- Sc-Mg-Cu compound ScMg2Cu9 (R-3m): r2SCAN meta-GGA colour CIELAB (L*) 85, colour CIELAB (a*) 1, colour CIELAB (b*) 5, colour CIELAB (C*) 5
- CaScRh4 (F-43m): r2SCAN meta-GGA colour CIELAB (L*) 85, colour CIELAB (a*) 4, colour CIELAB (b*) -2, colour CIELAB (C*) 4
- Hf5MoN6 (C2/m): r2SCAN meta-GGA colour CIELAB (L*) 87, colour CIELAB (a*) 0.00, colour CIELAB (b*) 3, colour CIELAB (C*) 3
- TiVRuAl (F-43m): r2SCAN meta-GGA colour CIELAB (L*) 76, colour CIELAB (a*) -1, colour CIELAB (b*) -8, colour CIELAB (C*) 8
- Ba2AgAu3Sb4 (P-4m2): r2SCAN+rVV10 colour CIELAB (L*) 73, colour CIELAB (a*) 0.00, colour CIELAB (b*) -4, colour CIELAB (C*) 4
- Zr-Ir-Zn compound ZrIr2Zn (P4/mmm): r2SCAN meta-GGA colour CIELAB (L*) 78, colour CIELAB (a*) -1, colour CIELAB (b*) 6, colour CIELAB (C*) 6
- Co-Ga compound CoGa3 (Pnma): r2SCAN meta-GGA colour CIELAB (L*) 76, colour CIELAB (a*) 1, colour CIELAB (b*) -1, colour CIELAB (C*) 2
- Ca-La-Pt compound CaLaPt4 (F-43m): r2SCAN meta-GGA colour CIELAB (L*) 80, colour CIELAB (a*) 2, colour CIELAB (b*) 9, colour CIELAB (C*) 9
- ThMgZn (P-62m): r2SCAN meta-GGA colour CIELAB (L*) 88, colour CIELAB (a*) 0.00, colour CIELAB (b*) 4, colour CIELAB (C*) 4
- Ti3AuCN (P-3m1): r2SCAN meta-GGA colour CIELAB (L*) 78, colour CIELAB (a*) 0.00, colour CIELAB (b*) 2, colour CIELAB (C*) 2
- calcium copper silicide (CaCu2Si2) (P4/nmm): r2SCAN meta-GGA colour CIELAB (L*) 77, colour CIELAB (a*) 0.00, colour CIELAB (b*) 13, colour CIELAB (C*) 13
- Y2Ni3Si5 (Ibam): r2SCAN meta-GGA colour CIELAB (L*) 75, colour CIELAB (a*) 0.00, colour CIELAB (b*) 0.00, colour CIELAB (C*) 0.00
- Ba-Sr-Ca-Pd compound Ba2SrCaPd (P4/mmm): r2SCAN meta-GGA colour CIELAB (L*) 79, colour CIELAB (a*) 1, colour CIELAB (b*) 21, colour CIELAB (C*) 21
- Y2Ir5InSi2 (P4/mbm): r2SCAN meta-GGA colour CIELAB (L*) 79, colour CIELAB (a*) -2, colour CIELAB (b*) 11, colour CIELAB (C*) 11
- V-W-Cr compound VWCr (I4mm): r2SCAN meta-GGA colour CIELAB (L*) 81, colour CIELAB (a*) -2, colour CIELAB (b*) -1, colour CIELAB (C*) 2
- Zr-Sn compound Zr3Sn (Pmmn): r2SCAN meta-GGA colour CIELAB (L*) 78, colour CIELAB (a*) -1, colour CIELAB (b*) 2, colour CIELAB (C*) 2